Simulation summary

r2SCAN+rVV10 gives one Hf atom on defect-free freestanding single-layer 1T-HfSe$_{2}$ (adatom binding site, substrate supercell of 48 atoms) a highest filled level relative to the vacuum (on the atom's side) of -4.90 eV and a lowest empty level relative to the vacuum (on the atom's side) of -4.53 eV. transition-state theory on optB88-vdW//r2SCAN+rVV10 predicts that the reaction OH* + phenol → OPh* + H2O on OH-terminated amorphous SiO$_{2}$ (4.1 OH nm⁻²) (cell footprint 1.45 nm², gas pressure set to 10 Pa) (remark: not checked against measurements; one patch of a glass that a learned potential made; the slab has a lower form) has a Arrhenius activation energy of desorption of the gaseous product (250 °C) of 0.46 eV and a log10 of the rate constant of desorption of the gaseous product in s⁻¹ (250 °C) of 11.2. DD-r2SCAN gives the point defect O$_{\mathrm{N}}$ in c-boron nitride (total magnetic moment 1 μB for q = 0 and 0 μB for q = -1) (remark: one charge is never the lowest (negative U); such values missed their lab check) an emission width at 0 K (hole capture at charge -1) of 0.85 eV. rev-vdW-DF2 on r2SCAN+rVV10 geometries gives one He atom in non-crystalline HfSiO$_{4}$ (at the migration bottleneck of one glass model, inside a ring with 2 Hf, 4 Si and 6 O members, centred 1.93 Å from the nearest atom before gas insertion, tightest contact 2.18 Å from guest He to host O) (remark: not checked against measurements; a learned potential made the glass) a barrier to permeation (highest point of the easiest path through the glass, relative to the free gas) of 0.55 eV and a barrier to diffusion (highest point of the easiest path through the glass, relative to the lowest site) of 0.58 eV.